First-principles data

1. HgAl4As4Se (R3m): PET-OMAD-S+D3(BJ) (machine-learned potential) volume 23.1 Å³/atom